Simulation summary

crystal, space group, system, method, remark, result, observed
(001)-oriented monoclinic SiGe surface, "C2/c, No. 15", H-terminated 4.8 Å slab, DFT (r2SCAN), -, surface energy referenced to the bulk and molecular H2 0.152 J m-2, -
monoclinic ZnPS3, "C2/m, No. 12", "nanosheet, thickness 1 layer", rev-vdW-DF2, -, conduction band minimum below the vacuum level 3.81 eV, -
rhombohedral calcium cobalt oxide CaCo4O8, "R-3m, No. 166", "F-on-O substitution (F_{O}) (site 2 of 2), on 1 of 16 sublattice sites", DFT (PBE), -, lattice parameter a 5.663 Å; cell length c 16.35 Å; average distance from the impurity site to the 3 nearest atoms 2.011 Å; relative change in volume per atom 0.208 %, -
tetragonal PtIn2Zn intermetallic, "P4/mmm, No. 123", -, DFT (PBEsol), -, atomic volume 18.2 Å^3/atom, -
hexagonal Gd2O3, P-3m1, "(0001) surface, 5.8 Å film", DFT (PBEsol), -, conduction band minimum below the vacuum level 2.92 eV, Gd2O3 (Ia-3): electron affinity 2.5 eV
B4AlSb5, Imm2, -, PET-OMAD-S (machine-learned potential), -, atomic volume 19.7 Å^3/atom, -
BeZn3S3Se, P3m1, "(11-20) surface, 3.7 Å film", HSE03, -, conduction band minimum below the vacuum level 2.64 eV, -
(100)-oriented tetragonal gallium aluminum arsenide GaAl2As3 surface, "I-4m2, No. 119", 6.0 Å thick, DFT (PBEsol), -, ⟨dNN⟩ 2.452 Å; separation of the film's two opposite outermost atomic planes 4.517 Å; closest atom–atom distance 2.435 Å, -
(11-20)-oriented trigonal TiSiC2 surface, "P3m1, No. 156", 4.9 Å thick, DFT (PBEsol), -, conduction band minimum below the vacuum level 3.87 eV, -
(0001)-oriented β-silicon nitride surface, "P6_3/m, No. 176", 7.3 Å thick, PBE+D3(BJ), -, conduction band minimum below the vacuum level 3.80 eV, Si3N4 (amorphous): electron affinity 2 eV
(110)-oriented cubic zinc telluride surface, "F-43m, No. 216", 12.9 Å thick, PET-OMat-S (machine-learned potential), -, specific surface energy 0.24 J m-2, "surface energy 0.56 J/m² ((110) face, fracture energy, fracture experiments)"
Sb2Se2Te, -, "neutral Te on the Sb site (Te_{Sb}) (next to 3 Se and 3 Te) in a sheet, pure-element reservoirs, 35-atom supercell", DFT (PBE), doubtful: it includes the strain energy of another functional's geometry, formation energy E_f 1.41 eV, -
(100)-oriented tetragonal thorium cobalt silicide ThCoSi3 surface, "I4mm, No. 107", 10.3 Å thick, DFT (r2SCAN), -, DOS within ~0.2 eV of EF 0.382 states/eV per atom, -
(11-20)-oriented rhombohedral InCuPI surface, "R3m, No. 160", 18.6 Å thick, DFT (PBE), -, calculated min. direct gap 0.894 eV, -
rhombohedral silver tantalate, "R-3c, No. 167", -, DFT (PBEsol), -, heat of formation -2.05 eV/atom, -
monoclinic Ta2W2Mo3 intermetallic, "C2/m, No. 12", "(110) face, 4.4 Å thick", DFT (PBEsol), -, work function 4.49 eV, -